[B3LYP-D4/C-PCM] the first transition state in the aqueous cleavage of the Si-P bond of Si(OH)3-PH2 (a cluster model of phosphorus-doped silicon) by F⁻, 3 further explicit waters, etchant at 1 mol/L, associative path; at this point: Si-F forms: Si–P(leaving group) distance = 2.264 Å, absolute value of the imaginary frequency = 126 cm⁻¹, Si-F distance (forming bond) = 2.220 Å, bond angle between the attacking and departing groups = 80 °
[B3LYP-D4/C-PCM] the second transition state in the aqueous cleavage of the Si-P bond of SiF3-PH2 (a cluster model of phosphorus-doped silicon) by OH⁻, 3 further explicit waters, etchant at 1 mol/L, associative path; at this point: Si-P breaks: Si–P(leaving group) distance = 3.473 Å, absolute value of the imaginary frequency = 72 cm⁻¹